Simulation summary

Calculations on an interstitially incorporated O<sub>2</sub> molecule in amorphous-phase Ga<sub>2</sub>O<sub>3</sub> (mean over sites beside voids) with hybrid DFT (HSE06) (remark: a learned potential made the glass; not checked against measurements; only 4 of 8 sites gave a value; it may sooner change its charge at most sites; a lower hop is often missed; one hop doesn't show how mobile it is; the sites that gave a value needn't be typical) yield a lowest single-hop barrier (charge 0, O2 moves to another place) of 2.81 eV.
With HSE06 (relaxed in HSE06), we obtain for a single Cl-for-O substitution in an amorphous oxide with cation composition In:Ga:Zn = 2:1:2 (site-averaged value) (remark: a learned potential made the glass; not checked against measurements; a lower hop is often missed; one hop doesn't show how mobile it is; the sites that gave a value needn't be typical) a lowest single-hop barrier (charge +1, Cl moves to another place) of 1.36 eV.
Calculations on fluorine interstitial (F_i) in a-In-Ga-Zn-O with In:Ga:Zn = 2:3:1 (site-averaged value) with hybrid DFT (HSE06) (remark: a learned potential made the glass; not checked against measurements; a lower hop is often missed; one hop doesn't show how mobile it is) yield a lowest single-hop barrier (charge -1, F moves to another place) of 1.09 eV.
With HSE06 (relaxed in HSE06), we obtain for interstitial chlorine in amorphous In<sub>2</sub>O<sub>3</sub> (site-averaged value) (remark: a learned potential made the glass; not checked against measurements; a lower hop is often missed; one hop doesn't show how mobile it is) a lowest single-hop barrier (charge -1, Cl moves to another place) of 1.74 eV.